Within r2SCAN+rVV10, a polar Pca2_1 Hf0.5Zr0.5O2(001) slab between the Ti faces of two TiN(111) electrodes shorted together (8 cation planes thick, ordered alloy, rock-salt TiN strained to fit the film, abrupt single-domain model, polarization counted from cubic fluorite, polarized from bottom to top, with one added H atom in the top electrode, one per 79 Å², neutral cell, planes counted from the interface that the polarization points away from) (remark: not checked against measurements; the film became distorted at an interface) is found to have an average Bader charge of the cations in cation plane 1 of 2.19 e, an average Bader charge of the cations in cation plane 2 of 2.67 e, an average Bader charge of the cations in cation plane 3 of 2.67 e, an average Bader charge of the cations in cation plane 4 of 2.67 e, an average Bader charge of the cations in cation plane 5 of 2.67 e and an average Bader charge of the cations in cation plane 6 of 2.63 e.